gaseous IrCp(C4H6)⁺, doublet, cation of: (butadiene)(cyclopentadienyl)iridium
functional: ωB97X-D3(BJ)
shortest Ir–C bond length (central atom to ligand): 2.150 Å
longest center-to-ligand Ir–C distance: 2.225 Å
C4H6-Ir-Cp angle: 163 degrees

the gas-phase reaction Rh(Me-amd)(CO)2 → Rh(CO)2 + Me-amd, Me-amd: N,N'-dimethylacetamidinato
functional: a collision-limit estimate on r²SCAN-D4//PBE0-D3(BJ)
remark: not checked against measurements
upper bound on log10(k∞/s⁻¹) at 200 °C: -20.4
upper bound on log10(k∞/s⁻¹) at 300 °C: -13.3
upper bound on log10(k∞/s⁻¹) at 400 °C: -8.3